DFT results

## LiMg2AlSe4 (space group I-4)
PBEsol results
formation enthalpy: -1.13 eV/atom

## Al4NAs3 (space group Pmm2)
r2SCAN results
formation enthalpy: -0.67 eV/atom

## TaSi3CGe3 (space group P3m1)
rSCAN results
remark: doubtful: it includes the strain energy of another functional's geometry
formation enthalpy: 0.19 eV/atom

## Li2CdGeSe2Te2 (space group Fmm2)
SG4 results
remark: doubtful: it includes the strain energy of another functional's geometry
formation enthalpy: -0.54 eV/atom